Calculated properties

1. (111)-oriented NiZnAl₄ surface (space group P4/mmm), no spin: DFT (r2SCAN) γ_surf 1.36 J m⁻²
2. OsBeGe (space group I4mm), (001) surface: DFT (r2SCAN) (remark: may be polar) γ_surf 1.84 J m⁻²
3. (120)-oriented TiPdPb surface (space group P-4): DFT (r2SCAN) (remark: may be polar) γ_surf 1.37 J m⁻²
4. (101)-oriented Mg₂HgCdS₄ surface (space group I-42m): DFT (r2SCAN) γ_surf 0.65 J m⁻²
5. CaSiN2 (space group Pna21), (100) surface: DFT (r2SCAN) γ_surf 1.30 J m⁻²
6. (150)-oriented TaW₂B surface (space group Cmcm): DFT (PBEsol) γ_surf 3.93 J m⁻²
7. SiO2 (space group P-4), (110) surface: DFT (PBEsol) γ_surf 0.99 J m⁻²; vs expt.: SiO2 (amorphous): mean surface energy = 0.259 J/m² (296 K, heat of solution)
8. (322)-oriented ZnGa₄Sb₄Te surface (space group P1): r2SCAN+rVV10 γ_surf 0.65 J m⁻²